DFT results

amorphous ternary oxide containing gallium and zinc in a mole ratio of 1 to 5, Zn atom (bonded to 4 O at 1.98 to 2.08 Å), defect-free, melt-quenched sample 6 | LAK on r2SCAN geometries (remark: such values missed their lab check; a learned potential made the glass) | quadrupole coupling C_Q of ⁶⁷Zn: -14.1 MHz